tetragonal Nb2VAuN in No. 123 | DFT (r2SCAN) | wavelength at the reflectance minimum: 700 nm | reflectance at the local minimum of the reflection spectrum: 52 %
rhombohedral Al6Ge5 in No. 167 | DFT (r2SCAN) | m*_DOS (electrons): 1.4 m0 | effective conduction band density of states (300 K): 4.2e+19 cm⁻³ | gap to the next-higher conduction band: 0.16 eV | hole effective mass: 0.38 m0 | density-of-states mass md* for holes: 1.1 m0 | hole effective density of states (Nv) at 300 K: 2.8e+19 cm⁻³
hexagonal PaHCl2 in No. 194 | r2SCAN+rVV10 | density of states at the Fermi level: 0.037 per eV per atom
Rb2PbSnO4 in Pmn21 | DFT (r2SCAN) | VB1–VB2 splitting: 0.00 eV
orthorhombic Ba2Ag5In4 in No. 69 | DFT (r2SCAN) | ε2 at 3 eV excluding the intraband (Drude) term: 10 | ε2 at 5 eV excluding the intraband (Drude) term: 3.2
Nb2Co6B in Fm-3m | DFT (r2SCAN) | cell volume per atom: 11.2 Å3/atom
CaAgIn in P-62m | DFT (r2SCAN) | ε2 at 0.5 eV excluding the intraband (Drude) term: 51 | ε2 at 0.75 eV excluding the intraband (Drude) term: 57 | ε2 at 1 eV excluding the intraband (Drude) term: 30 | ε2 at 1.25 eV excluding the intraband (Drude) term: 24 | ε2 at 1.5 eV excluding the intraband (Drude) term: 20 | ε2 at 2 eV excluding the intraband (Drude) term: 13
orthorhombic Sr3In5 in No. 63 | DFT (r2SCAN) | electron occupation of the 5s subshell per indium atom: 1.2 | EF-referenced center of mass of the occupied In 5s partial DOS: -5.61 eV | electron occupation of the 5p subshell per indium atom: 2.6 | EF-referenced center of mass of the occupied In 5p partial DOS: -2.11 eV
cubic EuIrAgH6 in No. 216 | DFT (r2SCAN) | ΔHf: -0.41 eV per atom
tetragonal Sr2Ca2In2N in No. 141 | DFT (r2SCAN) | real relative permittivity (n² − k²) at 633 nm: -0.83 | imaginary part of the dielectric function at 633 nm: 20
orthorhombic NaCuThS3 in No. 63 | DFT (r2SCAN) | K0: 39 GPa
MnFeO(BO3) in Pnma | r2SCAN+U shifted to the HSE06 gap | long-wavelength index of refraction: 2.12 | electronic contribution to the dielectric constant: 4.49 | refractive index n (λ = 589 nm): 2.51 | long-wavelength birefringence: 0.112 | double refraction for 589 nm light: 0.287 | E_onset (direct absorption, α = 1/μm): 1.84 eV
tetragonal ScW2Mo3 in No. 123 | DFT (r2SCAN) | resistivity × MFP, worst axis: 17.9 ×10⁻¹⁶ Ω m²
monoclinic K2LaAcO4 in No. 10 | DFT (r2SCAN) | G-modulus: 35.5 GPa | Young's modulus (Y): 90.4 GPa | Poisson's ratio (μ): 0.27 | crystallographic density Dx: 5.44 g cm⁻³ | bulk modulus (K): 62.3 GPa | universal elastic anisotropy (AU): 0.89
trigonal Ca6N3Br2Cl in No. 164 | DFT (r2SCAN) | in-plane (ab) electron effective mass: 0.60 m0 | conduction-band effective mass along c: 0.68 m0
rhombohedral YSc2Cu9 in No. 166 | DFT (r2SCAN) | electron occupation of the 4d subshell per yttrium atom: 2.3 | EF-referenced center of mass of the occupied Y 4d partial DOS: -2.69 eV | electron occupation of the 3d subshell per scandium atom: 1.9 | EF-referenced center of mass of the occupied Sc 3d partial DOS: -2.08 eV | electron occupation of the 3d subshell per copper atom: 9.7 | EF-referenced center of mass of the occupied Cu 3d partial DOS: -3.27 eV
triclinic C15H17N3OS in No. 2 | r2SCAN+rVV10 | cell volume per atom: 9.2 Å3/atom
trigonal KMgAsI6 in No. 149 | r2SCAN+rVV10 shifted to the HSE06 gap | long-wavelength index of refraction: 2.31 | electronic contribution to the dielectric constant: 5.32 | refractive index n (λ = 589 nm): 2.53 | long-wavelength birefringence: 0.069 | double refraction for 589 nm light: 0.112 | νd: 6.8
NbPdAl2 in P4/mmm | DFT (r2SCAN) | electric field gradient (EFG) Vzz at niobium nuclei: 5.50 ×10²¹ V/m² | asymmetry parameter η of the Nb EFG tensor: 0.00 | Nb quadrupolar coupling constant CQ (absolute value): 42.6 MHz | position of the highest-frequency peak in the niobium NQR spectrum: 7.10 MHz | electric field gradient (EFG) Vzz at palladium nuclei: 5.57 ×10²¹ V/m² | asymmetry parameter η of the Pd EFG tensor: 0.00
Cu2MgAlTe4 in I-42m | r2SCAN+rVV10 | real relative permittivity (n² − k²) at 633 nm: 5.0 | imaginary part of the dielectric function at 633 nm: 0.86
InO2H in Pnnm | r2SCAN shifted to the HSE06 gap | E_onset (direct absorption, α = 1/μm): 3.95 eV | computed blueshift of the absorption onset from the bandgap: 0.27 eV | E_onset (direct absorption, α = 10/μm): 4.88 eV | direct absorption coefficient at 589 nm: 0.00 per μm | limiting efficiency of a 0.5-micrometre-thick solar cell based on the direct absorption spectrum: 0.1 %
rhombohedral Tl2PbMgO6 in No. 146 | DFT (r2SCAN) | average Tl Bader charge: 1.59 e | average Pb Bader charge: 2.11 e | average Mg Bader charge: 1.77 e | average O Bader charge: -1.18 e
tetragonal Sr3Au2In in No. 123 | DFT (r2SCAN) | mean Bader atomic volume of strontium: 20.3 Å³ | mean Bader atomic volume of gold: 36.5 Å³ | mean Bader atomic volume of indium: 42.8 Å³
tetragonal LaSc4Zn5 in No. 123 | DFT (r2SCAN) | mean Bader atomic volume of lanthanum: 24.6 Å³ | mean Bader atomic volume of scandium: 12.4 Å³ | mean Bader atomic volume of zinc: 24.8 Å³